| crystal | case | method | remark | ¹⁷O QCC (C_Q) [MHz] |
|---|---|---|---|---|
| InGaZnO₄ (amorphous, quench rate = 3 K/ps) | O atom (bonded to 2 In and 2 Ga; to 2 In and 1 Ga without the defect; 3.32 Å from the defect) at an O vacancy holding one H (charge -1; as H on metal; the missing O was bonded to 1 In and 2 Ga; nearest metals Ga at 1.6 Å, In at 1.6 Å, Ga at 2.2 Å, In at 3.1 Å and Ga at 3.6 Å) | LAK on r2SCAN geometries | such values missed their lab check; a learned potential made the glass; metals trap two of the electrons, and in HSE06 such forms are almost never as stable as charge +1 | -2.72 |